Simulation summary

With r²SCAN, we obtain for trigonal WSiC<sub>2</sub> [P3m1] ((0001) in-plane biaxial strain of -3.6%) an electronic DOS g(E<sub>F</sub>) of 0.309 states/eV per atom and a mean Fermi velocity ⟨v<sub>F</sub>⟩ of 4.400 10⁵ m/s. With GGA-PBEsol, we obtain for tetragonal Ca<sub>2</sub>TiVO<sub>6</sub> [P4/mmm] (remark: doubtful) an electronic DOS g(E<sub>F</sub>) of 0.271 states/eV per atom and a largest on-site spin moment of 0.339 Bohr magnetons. With vdW-DF-cx, we obtain for cubic PtAsCu<sub>6</sub> [Fm-3m] (lattice parameters set to PdPtCu<sub>6</sub> values) an electronic DOS g(E<sub>F</sub>) of 0.349 states/eV per atom. Calculations on orthorhombic HfMoP<sub>2</sub> [Imm2] (ε = -3.6% along [100], all other strain components zero) with GGA-PBE yield an electronic DOS g(E<sub>F</sub>) of 0.168 states/eV per atom, a mean Fermi velocity ⟨v<sub>F</sub>⟩ of 3.327 10⁵ m/s, an E<sub>strain</sub> of 21.07 meV atom⁻¹ and a σ<sub>uniaxial</sub> (tensile > 0) of -11.80 GPa. With DFT-LDA, we obtain for rhombohedral NaVSe<sub>2</sub> [R-3m] an electronic DOS g(E<sub>F</sub>) of 1.492 states/eV per atom, a mean Fermi velocity ⟨v<sub>F</sub>⟩ of 1.044 10⁵ m/s, a spin polarisation of the electronic states near the Fermi level of 100 % and a largest on-site spin moment of 2.248 Bohr magnetons. With GGA-PBE, we obtain for monoclinic Ru<sub>2</sub>O<sub>3</sub> [C2/c] an electronic DOS g(E<sub>F</sub>) of 0.268 states/eV per atom. With LDA (VWN), we obtain for ErNbC2 [R-3m] an electronic DOS g(E<sub>F</sub>) of 2.666 states/eV per atom, a mean Fermi velocity ⟨v<sub>F</sub>⟩ of 0.666 10⁵ m/s, a spin polarisation of the electronic states near the Fermi level of -92.55 % and a largest on-site spin moment of 2.725 Bohr magnetons. Calculations on tetragonal La<sub>2</sub>MnCoPb<sub>2</sub> [P-4m2] with GGA-PBEsol yield an electronic DOS g(E<sub>F</sub>) of 0.959 states/eV per atom, a spin polarisation of the electronic states near the Fermi level of -5.38 % and a largest on-site spin moment of 3.472 Bohr magnetons. With GGA-PBE, we obtain for IrPd3 [P-6m2] (at 6 GPa) an electronic DOS g(E<sub>F</sub>) of 1.717 states/eV per atom. With GGA-PBE, we obtain for hexagonal HfN [P6<sub>3</sub>mc] an electronic DOS g(E<sub>F</sub>) of 0.733 states/eV per atom and a ΔE (vs. P63/mmc phase) of 433.1 meV atom⁻¹. Calculations on hexagonal ZnGeN<sub>2</sub> [P-6m2] (lattice parameters set to ZnSiN<sub>2</sub> values) with r²SCAN yield an electronic DOS g(E<sub>F</sub>) of 0.252 states/eV per atom. Calculations on NbReS2Se2 [P-6m2] (at 6 GPa) with PBE+D3(BJ) (remark: doubtful: the cells may be in different spin or electronic states, so their differences needn't come from the stated change) yield an electronic DOS g(E<sub>F</sub>) of 0.583 states/eV per atom. With GGA-PBE, we obtain for RuSi2 [Fm-3m] an electronic DOS g(E<sub>F</sub>) of 0.909 states/eV per atom. Calculations on rhombohedral In<sub>2</sub>CS [R-3m] with RPBE yield an electronic DOS g(E<sub>F</sub>) of 0.232 states/eV per atom and a mean Fermi velocity ⟨v<sub>F</sub>⟩ of 5.999 10⁵ m/s. With AM05, we obtain for tetragonal Zr<sub>5</sub>CN<sub>4</sub> [I4/m] an electronic DOS g(E<sub>F</sub>) of 0.262 states/eV per atom. With optB86b-vdW, we obtain for rhombohedral Fe<sub>2</sub>Co<sub>2</sub>PdPtMnNi [R3m] (P = 6 GPa) an electronic DOS g(E<sub>F</sub>) of 1.235 states/eV per atom, a spin polarisation of the electronic states near the Fermi level of -59.98 % and a largest on-site spin moment of 3.288 Bohr magnetons. With GGA-PBEsol, we obtain for Hg2TeS [R-3m] an electronic DOS g(E<sub>F</sub>) of 0.542 states/eV per atom and a mean Fermi velocity ⟨v<sub>F</sub>⟩ of 7.514 10⁵ m/s. With GGA-PBE, we obtain for gamma'-MoC [P6<sub>3</sub>/mmc] (remark: doubtful) an electronic DOS g(E<sub>F</sub>) of 0.347 states/eV per atom. Calculations on monoclinic FeNbSe<sub>4</sub> [Cm] ((100) in-plane biaxial strain of -1%) with PBE+rVV10L yield an electronic DOS g(E<sub>F</sub>) of 0.340 states/eV per atom. With GGA-PBE, we obtain for rock salt InN [Fm-3m] an electronic DOS g(E<sub>F</sub>) of 0.013 states/eV per atom, a G<sub>VRH</sub> of 95.23 GPa, an aggregate Young's modulus Y (VRH) of 238.2 GPa, a single-crystal elastic constant C11 of 251.9 GPa, a single-crystal elastic constant C12 of 113.2 GPa and a single-crystal elastic constant C44 of 117.8 GPa. With GGA-PBEsol, we obtain for hexagonal Ta<sub>2</sub>NbC<sub>3</sub> [P-62m] (P = 4 GPa) an electronic DOS g(E<sub>F</sub>) of 0.654 states/eV per atom. Calculations on tetragonal Pb<sub>2</sub>TiNbO<sub>6</sub> [P4/mmm] with GGA-PBE yield an electronic DOS g(E<sub>F</sub>) of 0.255 states/eV per atom and a spin polarisation of the electronic states near the Fermi level of 3.90 %. With RPBE, we obtain for hexagonal LaAuO<sub>2</sub> [P-6m2] an electronic DOS g(E<sub>F</sub>) of 0.272 states/eV per atom and a mean Fermi velocity ⟨v<sub>F</sub>⟩ of 3.044 10⁵ m/s. With GGA-PBE, we obtain for delta-WC an electronic DOS g(E<sub>F</sub>) of 0.147 states/eV per atom. Calculations on WC-type MoN [P-6m2] with DFT-LDA yield an electronic DOS g(E<sub>F</sub>) of 0.525 states/eV per atom and a mean Fermi velocity ⟨v<sub>F</sub>⟩ of 6.528 10⁵ m/s. Calculations on YHfC2 [R-3m] with r²SCAN+SOC yield an electronic DOS g(E<sub>F</sub>) of 0.502 states/eV per atom and a mean Fermi velocity ⟨v<sub>F</sub>⟩ of 5.926 10⁵ m/s. Calculations on tetragonal Mn<sub>4</sub>Co<sub>4</sub>CN [P4/mmm] (P = 1.5 GPa) with GGA-PBE yield an electronic DOS g(E<sub>F</sub>) of 1.038 states/eV per atom, a spin polarisation of the electronic states near the Fermi level of -32.04 % and a largest on-site spin moment of 2.069 Bohr magnetons. With SCAN, we obtain for Cs2ZrF4Br2 [P4/mmm] an electronic DOS g(E<sub>F</sub>) of 0.427 states/eV per atom. Calculations on B2NSb [P3m1] with PBE+SOC yield an electronic DOS g(E<sub>F</sub>) of 0.229 states/eV per atom. Calculations on ζ′-Ag<sub>2</sub>Ga with GGA-PBEsol yield an electronic DOS g(E<sub>F</sub>) of 0.291 states/eV per atom. Calculations on 1T''-NbTe<sub>2</sub> (P = 6 GPa) with PBE+D3(BJ) yield an electronic DOS g(E<sub>F</sub>) of 0.388 states/eV per atom. Calculations on monoclinic TaPtS<sub>4</sub> [P2/m] with GGA-PBE yield an electronic DOS g(E<sub>F</sub>) of 0.662 states/eV per atom.